DFT results

| Crystal | Theory | Remark | Result |
|---|---|---|---|
| CdP2(100) [Pna2_1] on a MnSe(100) [Fm-3m] substrate | r2SCAN+rVV10 | - | interfacial work of separation 0.670 J/m^2; shortest interatomic distance across the interface 2.63 Å; interfacial dipole shift -0.149 eV |
| Ta(110) on Ta2O5(100) (B-type pentoxide structure) | r2SCAN+rVV10 | this method failed a lab check: a work of adhesion's change between two substrates | interfacial work of separation 2.47 J/m^2; work of adhesion (lesser of the work of separation and twice the metal surface energy) 2.47 J/m^2; equilibrium contact angle 97.9 ° |
| BaF2(110) [Fm-3m] on a MgB7(001) [Imma] substrate, lattice match 3 | r2SCAN+rVV10 | - | interfacial work of separation 0.811 J/m^2; shortest interatomic distance across the interface 1.55 Å; interfacial dipole shift -2.38 eV |
| RbCl(100) [Fm-3m] on an InGaO3(10-12) [P6_3/mmc] substrate | r2SCAN+rVV10 | - | interfacial work of separation 0.424 J/m^2; shortest interatomic distance across the interface 2.53 Å; interfacial dipole shift -1.18 eV |
| HfTe2(0001) [P-3m1] on an Al2O3(01-12) [R-3c] substrate, lattice match 2 | r2SCAN+rVV10 | this method failed a lab check: work of separation | interfacial work of separation 0.384 J/m^2 |
| R-3c AlF3(01-12) on P63mc GaN(10-10) | r2SCAN+rVV10 | - | interfacial work of separation 0.994 J/m^2; shortest interatomic distance across the interface 1.91 Å; interfacial dipole shift 1.70 eV |
| P4132 Nb3Al2C(100) on P42/mnm IrO2(110) | r2SCAN+rVV10 | - | interfacial work of separation 4.30 J/m^2; shortest interatomic distance across the interface 1.88 Å; Φ(film) − Φ(substrate) -2.06 eV |
| BN(0001) [P6_3/mmc] on an AlP(110) [F-43m] substrate | r2SCAN+rVV10 | - | interfacial work of separation 0.255 J/m^2; shortest interatomic distance across the interface 3.40 Å; interfacial dipole shift -0.247 eV |